Computed values

## tetragonal AlK2H5 in P4/mmm
PET-MAD-S 1.6+D3(BJ) (machine-learned potential) results
softest optical mode frequency at q = 0 (negative if unstable): 110.0 cm^-1

## ZrTaV4 in F-43m
DFT (PBEsol) results
softest optical mode frequency at q = 0 (negative if unstable): 147.4 cm^-1

## B2 InPd, -2% isotropic strain within the (111) plane
DFT (PBEsol) results
softest optical mode frequency at q = 0 (negative if unstable): 130.4 cm^-1

## tetragonal barium tungstate
DFT (PBEsol) results
softest optical mode frequency at q = 0 (negative if unstable): 58.68 cm^-1